{"compound": "sapphire (aluminum(III) oxide)", "system": "interstitial rhodium (Rh_i), charge 0, spin 1/2, about C1 symmetry, nucleus: Al with 6 O at 1.85 to 1.97 Å, 3.99 Å from the atom with the most spin", "method": "PBEsol on HSE06 geometries", "remark": "the isotropic part lacks core polarization", "a_iso(²⁷Al) [MHz]": 21.1, "²⁷Al dipolar hyperfine coupling b (A_∥ = a_iso + 2b) [MHz]": 1.54}
{"compound": "wurtzite AlN", "space_group": "P63mc", "system": "B on Al's site next to a vacancy of N, charge +2, spin 1/2, about Cs symmetry, nucleus: Al with 4 N at 1.88 to 1.98 Å, 3.09 Å from the atom with the most spin", "method": "DD-PBE0 on HSE06 geometries", "remark": "the isotropic part lacks core polarization", "a_iso(²⁷Al) [MHz]": 6.90, "²⁷Al dipolar hyperfine coupling b (A_∥ = a_iso + 2b) [MHz]": 0.35}